Computed values

| Crystal | Case | Functional | Remark | a-axis lattice constant [Å] | Unit-cell dimension along the c axis [Å] |
|---|---|---|---|---|---|
| layered hexagonal phase of AlN containing calcium at 16.7% and germanium at 16.7% of the cation sites, constrained to stay flat | 0 GPa, Al32Ca8Ge8N48 quasirandom supercell, single configuration | DFT (r2SCAN) | not checked against measurements | 3.404 | 4.352 |